First-principles data

[DFT (r2SCAN)] κ-aluminum trifluoride: conduction-band density-of-states effective mass = 0.58 m0, effective density of states in the conduction band at 300 K = 1.1e+19 cm⁻³, energy separation between the two lowest conduction bands = 1.01 eV, effective mass of a hole (m*h) = 3.6 m0, valence band DOS mass = 9.6 m0, VB effective density of states at 300 K = 7.4e+20 cm⁻³
[r2SCAN+rVV10] NbTaCuS4 (P3m1): mean Bader charge on copper atoms = 0.54 e, mean Bader charge on tantalum atoms = 1.78 e, mean Bader charge on niobium atoms = 1.56 e, mean Bader charge on sulfur atoms = -0.97 e
[DFT (r2SCAN)] K3TeF7 (Cm): K 3p orbital occupancy per atom = 6.0, band center ε_3p − E_VBM of occupied K states = -11.24 eV, Te 5s orbital occupancy per atom = 1.7, band center ε_5s − E_VBM of occupied Te states = -7.96 eV, Te 5p orbital occupancy per atom = 1.4, band center ε_5p − E_VBM of occupied Te states = -5.61 eV
[DFT (r2SCAN)] AuPtBa2 (Fm-3m): PDOS(EF) of barium 5d orbitals per eV per atom of Ba = 0.61, PDOS(EF) of platinum 5d orbitals per eV per atom of Pt = 0.10, PDOS(EF) of gold 5d orbitals per eV per atom of Au = 0.032
[r2SCAN shifted to the HSE06 gap] alpha-PtNa2O3: refractive index n (λ → ∞) = 2.17, high-frequency relative permittivity = 4.72, n(589 nm) = 2.27, long-wavelength birefringence = 0.205, birefringence (λ = 589 nm) = 0.241, V-number = 16
[r2SCAN+U+rVV10] VSn2RbF8 (P-1): average Bader volume of Rb = 25.6 Å^3, average Bader volume of Sn = 23.0 Å^3, average Bader volume of V = 7.8 Å^3, average Bader volume of F = 14.4 Å^3
[r2SCAN+U] yttrium ferroborate (P3121): Y 4d orbital occupancy per atom = 1.1, band center ε_4d − E_VBM of occupied Y states = -3.36 eV, Fe 3d orbital occupancy per atom = 5.6, band center ε_3d − E_VBM of occupied Fe states = -5.83 eV, B 2p orbital occupancy per atom = 1.0, band center ε_2p − E_VBM of occupied B states = -4.80 eV
[DFT (r2SCAN)] Ti3Mn2Ga3 (P-62m): spectral width of the hyperbolic regime = 0.00 eV, mean ε2 over 800–2500 nm (interband only, no Drude term) = 42
[DFT (r2SCAN)] CaGa3CmO7 (P21): cell volume per atom = 14 Å3/atom
[DFT (r2SCAN)] CoLa2Si3 (Fmmm): magnetic moment per atom = 0.0 μB/atom
[r2SCAN+rVV10] GeOF2 (P21): compression modulus = 17 GPa
[r2SCAN+SOC] VCs2Br5 (I4mm): orbital magnetic moment of vanadium with spins along c = -0.023 Bohr magnetons, V orbital moment for magnetization along the a axis = -0.033 Bohr magnetons
[DFT (r2SCAN)] AuAs2Te (P2/m): formation enthalpy = 0.1 eV atom⁻¹
[DFT (r2SCAN)] Cu3LaSe3 (R-3): La 5d orbital occupancy per atom = 2.0, La 4f orbital occupancy per atom = 0.2, band center ε_4f − E_VBM of occupied La states = -1.73 eV, Cu 3d orbital occupancy per atom = 9.8, band center ε_3d − E_VBM of occupied Cu states = -2.17 eV, Se 4p orbital occupancy per atom = 4.8
[DFT (r2SCAN)] ScCuPbS3 (Cmcm): electron effective mass m* = 0.76 m0
[DFT (r2SCAN)] Zn3IrCa2 (R-3m): stiffness coefficient c11 = 123 GPa, stiffness coefficient c12 = 56.8 GPa, stiffness coefficient c13 = 60.7 GPa, stiffness coefficient c33 = 158 GPa, stiffness coefficient c44 = 43.7 GPa, stiffness coefficient c14 = 13.3 GPa
[r2SCAN+rVV10] MgSn3Se4 (R-3m) (remark: metallic, and in good metals electrons carry most of the heat): bulk modulus divided by modulus of rigidity = 1.90, longitudinal sound velocity vL = 4.18 km/s, shear wave velocity = 2.32 km/s, average speed of sound = 2.59 km/s, Debye temperature θD = 262 K, lower limit of lattice thermal conductivity = 0.57 W/(m·K)
[r2SCAN+rVV10] PtLa6Se3S2 (C2/m): mean Bader charge on lanthanum atoms = 1.58 e, mean Bader charge on platinum atoms = -1.97 e, mean Bader charge on selenium atoms = -1.45 e, mean Bader charge on sulfur atoms = -1.57 e
[DFT (r2SCAN)] Zn2Cu2Ca3Si4 (Immm): stiffness coefficient c11 = 152 GPa, stiffness coefficient c12 = 39.7 GPa, stiffness coefficient c13 = 53.1 GPa, stiffness coefficient c22 = 107 GPa, stiffness coefficient c23 = 44.0 GPa, stiffness coefficient c33 = 161 GPa
[r2SCAN+rVV10] Tl3Mn2PuSe6 (C2/m): average Bader volume of Tl = 28.9 Å^3, average Bader volume of Mn = 12.1 Å^3, average Bader volume of Pu = 20.1 Å^3, average Bader volume of Se = 29.3 Å^3
[DFT (r2SCAN)] Au5Zn4In (P4/mmm): density of states at the Fermi energy including spin-orbit interaction = 0.24 per eV per atom
[DFT (r2SCAN)] Mo5GeB2 (I4/mcm): real part of the dielectric function at 633 nm = -6.3, dielectric loss factor ε″ at 633 nm wavelength = 16
[DFT (r2SCAN)] Ag5Se2S (Imm2): interband imaginary permittivity ε″ at 3 eV = 4.5, interband imaginary permittivity ε″ at 5 eV = 7.1
[DFT (r2SCAN)] Y2IrSn (P4/mmm): density of states at the Fermi energy including spin-orbit interaction = 0.64 per eV per atom